Task: estimate the PET-OMat-S (machine-learned potential) result for Cd4TeS2Se in Cm.
Answer: transverse wave speed cT in a polycrystalline solid 1.729 km/s and Debye temperature from elastic constants 187.4 K

Q: What does DFT-PBEsol give for Ti3Fe2Ru4Si3 in Imm2?
A: The transverse wave speed cT in a polycrystalline solid is 4.127 km/s and the Debye temperature from elastic constants is 589.1 K.

Task: estimate the DFT-r2SCAN result for Li3NaH4Se4 in P2.
Answer: transverse wave speed cT in a polycrystalline solid 1.509 km/s and Debye temperature from elastic constants 186.6 K

Q: What does MACE-MPA-0 (machine-learned potential) give for Li2Cd2In2Te5Se in P1?
A: The transverse wave speed cT in a polycrystalline solid is 1.586 km/s and the Debye temperature from elastic constants is 164.1 K.

Q: What does MACE-MPA-0 (machine-learned potential) give for Fe16IrAu in C2/m?
A: The transverse wave speed cT in a polycrystalline solid is 2.879 km/s and the Debye temperature from elastic constants is 413.2 K.

Task: estimate the PET-OMAD-S (machine-learned potential) result for Al2Zr5HfN2 in Amm2.
Answer: transverse wave speed cT in a polycrystalline solid 3.301 km/s and Debye temperature from elastic constants 424.6 K

Q: What does optPBE-vdW give for Ga3In3P2As4 in Pm?
A: The transverse wave speed cT in a polycrystalline solid is 2.506 km/s and the Debye temperature from elastic constants is 280.4 K.

Task: estimate the MACE-MPA-0 (machine-learned potential) result for Sn3AlZn4Ca2 in C222.
Answer: transverse wave speed cT in a polycrystalline solid 1.969 km/s and Debye temperature from elastic constants 231.6 K

Q: What does DFT-r2SCAN give for Pd2Ti4SiGe3 in Amm2?
A: The transverse wave speed cT in a polycrystalline solid is 3.489 km/s and the Debye temperature from elastic constants is 463.8 K.

Task: estimate the DFT-PBEsol result for IrPTe in Pca21.
Answer: transverse wave speed cT in a polycrystalline solid 3.172 km/s and Debye temperature from elastic constants 397.5 K

Task: estimate the MACE-MPA-0 (machine-learned potential) result for Pt3PdP2Te6 in C2/m.
Answer: transverse wave speed cT in a polycrystalline solid 1.517 km/s and Debye temperature from elastic constants 173.1 K

Q: What does rigid-ion Morse (force field) give for Sr4SiGeO8 in Cmmm?
A: The transverse wave speed cT in a polycrystalline solid is 3.228 km/s and the Debye temperature from elastic constants is 459.8 K.